According to PBE, the (11-20) surface of GaAlN2 [P3m1] (7.9 Å film) has a theoretical band gap of 2.0 eV.
At the PBEsol level, a (110) slab of SnSb [P4/mmm] (8.7 Å thick) shows a theoretical band gap of 0.0 eV. Experimentally, bulk SnSb (phase not stated) has a band gap of 0 eV (a metal, no gap).
At the r²SCAN level, Sc2O2Se [I4/mmm] shows a theoretical band gap of 1.6 eV.
According to PBE, a (001) film of CoAl2 (t ≈ 8 Å, outermost Al atoms replaced with Ti) has a theoretical band gap of 0.0 eV.